First-principles data

crystal	symmetry	case	theory	result
Na₂PdH₂	I4/mmm, no. 139	-	DFT (r2SCAN)	density 3.63 g/cc; energy above the convex hull of competing phases -37 meV per atom; cohesion energy 2.51 eV per atom; total density of states (TDOS) at EF 0.07 per eV per atom
WMoTe₄	Cm, no. 8	temperature: 600, bands: hse06, carriers: holes, doping: 19	derived from AMSET without the carriers' screening of phonons (r²SCAN's bands fitted to HSE06's, with spin-orbit coupling), and from the phonons' Boltzmann equation (r²SCAN+rVV10)	dimensionless figure of merit at 600 K, optimized over hole concentration, with the phonon thermal conductivity scaled from 300 K 0.24
Pt₃P₃S₃Cl	Cc, no. 9	-	DFT (r2SCAN)	average volume per atom 20.9 Å³ per atom
Ca₅Mg₄V₆O₂₄	I4₁22, no. 98	-	r²SCAN+U	E_f -2.95 eV per atom
Ni₂Cr₂Ge₂O₉	P3̄c1, no. 165	-	r²SCAN+U	average volume per atom 9.7 Å³ per atom
Na₃Li₂Cu₃Ti₄O₁₂	C2/m, no. 12	-	r²SCANh	E_f -2.48 eV per atom
RbK₃Si₈	P6/mmm, no. 191	-	DFT (r2SCAN)	density 2.31 g/cc; energy above the convex hull of competing phases 124 meV per atom; cohesion energy 3.35 eV per atom; total density of states (TDOS) at EF 0.41 per eV per atom
MgTi₂N₃	P3̄m1, no. 164	-	DFT (r2SCAN)	E_f -1.70 eV per atom